{"formula": "clean Cu(111)", "case": "surface Cu atom (bonded to 2 H and 9 Cu; 0.1 Å above the adsorbate-free surface's top heavy atom) beside the adsorbed product of the step H2 → H* + H* (H2 dissociates at a bond to H), areal coverage of 1.14 per square nanometer", "xc": "PBEsol ΔSCF on r²SCAN+rVV10 geometries", "remark": "the product may have lower forms", "Cu 2p3/2 XPS peak position on a Fermi-referenced binding-energy scale calibrated with one measured line [eV]": 932.90, "Cu 2p3/2 core-level shift with respect to the substrate line [eV]": 0.09}